Simulation summary

With HSE06 on r²SCAN geometries, we obtain for an In atom (bonded to 6 O; 2.72 Å from the defect) at interstitial H (charge +1; as a hydroxyl; nearest metals Ga at 2.4 Å, In at 2.7 Å, Ga at 3.3 Å, Zn at 3.5 Å and Ga at 3.7 Å) in InGaZnO4 (amorphous, low density, 4.75 g/cm³) (remark: such values missed their lab check, which had only other elements; a learned potential made the glass) a quadrupole coupling C_Q of ¹¹⁵In of -248 MHz.

With r²SCAN with semicore states, we obtain for an In atom (bonded to 5 O at 2.09 to 2.41 Å) in In2O3 (amorphous) (defect-free, quenched sample 2) (remark: such values missed their lab check, which had only other elements; a learned potential made the glass; the sign means little, as η is near 1) a quadrupole coupling C_Q of ¹¹⁵In of 183 MHz.

With DFT (r2SCAN), we obtain for an In atom (bonded to 6 O; 2.74 Å from the defect) at an O vacancy holding two H (charge +2; as one H on metal and a hydroxyl; the missing O was bonded to 1 In and 2 Ga; nearest metals In at 1.8 Å, Ga at 1.8 Å, Ga at 2.7 Å, Ga at 2.9 Å and Ga at 3.5 Å) in a-InGaO (In:Ga = 3:1) (remark: such values missed their lab check, which had only other elements; a learned potential made the glass) a quadrupole coupling C_Q of ¹¹⁵In of -159 MHz and a field-gradient asymmetry η of 0.32.